Simulation summary

| Crystal | Case | Functional | Remark | ¹⁷O quadrupole coupling constant (C_Q) [MHz] | η (EFG) |
|---|---|---|---|---|---|
| a-InGaZnO4 cooled at a rate of 3 × 10¹² K/s | O atom (neighbours Ga at 1.84 Å (which has 4 O), Ga at 1.85 Å (4 O), Zn at 2.06 Å (5 O); H at 2.27 Å; 2.27 Å from the defect) at an O vacancy holding one H (charge -1; as H on metal; the missing O was bonded to 3 In; nearest metals In at 1.9 Å, In at 1.9 Å, In at 2.0 Å, Zn at 2.9 Å and Ga at 3.5 Å) | LAK on r²SCAN geometries | such values missed their lab check; a learned potential made the glass; metals trap two of the electrons, and in HSE06 such forms are almost never as stable as charge +1; includes a lasting rearrangement of the glass | -3.45 | 0.67 |